DFT results

At the r²SCAN level, ScSiTe₃ (space group R3̄, no. 148) shows a density of 4.72 g/cm³, an energy above competing phases of -30 meV/atom and a cohesive energy of 3.92 eV/atom.